* Sr2Ge2Bi in P4/mbm: r2SCAN+rVV10 DOS at EF with SOC 0.24 per eV per atom
* Ti3Ru2Ir in P4/mmm: r2SCAN DOS at EF with SOC 0.51 per eV per atom, cohesive energy with SOC 6.28 eV/atom